First-principles data

[r²SCAN+rVV10] SeSn2Te in R3m: cell volume per atom = 29 Å3/atom
[DFT (r2SCAN)] CuIrO12Pt2Ru2 in Cmmm: D_calc = 9.11 g cm⁻³, energy relative to the most stable decomposition products = 15 meV/atom, atomisation energy per atom = 4.70 eV atom⁻¹, N(E_F) = 0.34 per eV per atom
[DFT (r2SCAN)] GdBi3O6 in Ia-3 (remark: the magnetic order is undecided): net magnetization = 0.7 μB per atom
[r²SCAN+rVV10] Ba2CuH5 in Ama2: formation energy from the elements = -0.5 eV atom⁻¹
[DFT (r2SCAN)] Sn2O(SO4) in P-421c: net magnetization = 0.0 μB per atom
[HSE06 with spin-orbit coupling] CaSnTe2 in Fd-3m: offset of the lowest direct bandgap above the fundamental bandgap (HSE06 hybrid functional with spin–orbit interaction) = 0.00 eV, E_g(HSE06) − E_g(HSE06+SOC) = 0.14 eV
[r²SCAN+rVV10] Bi15Te22 in Cm: bulk modulus B_0 = 15 GPa
[DFT (r2SCAN)] half-Heusler MgPdSb: net magnetization = 0.0 μB per atom